First-principles data

Ca<sub>2</sub>GeO<sub>6</sub>Si (space group Fm-3m) | RPA@r²SCAN (remark: doubtful: the cell and its end members may not have kept one structure) | formation energy referenced to the Pm-3m phases of CaSiO<sub>3</sub> and CaGeO<sub>3</sub>: -1.405 meV per atom